Calculated properties

When HfPt2Se6Te2Ti (space group P1, No. 1) is calculated with HSE06+D3(BJ) (remark: doubtful: it includes the strain energy of another functional's geometry), the energy of mixing from TiPtSe3Te and HfPtSe3Te in the Cm structure is 4.640 meV/atom.